Computed values

With PBEsol, we obtain for Bi4Se4I3Cl (Pm) (remark: doubtful: the cell and its end members may not have kept one structure) a BiSeI–BiSeCl mixing energy (Pnma endmembers as reference) of 7.050 meV per atom. Calculations on Ta$_5$WRu$_6$ (Immm) with optB88-vdW yield an electronic density of states near the Fermi level (within about 0.4 eV) of 0.541 states/eV per atom.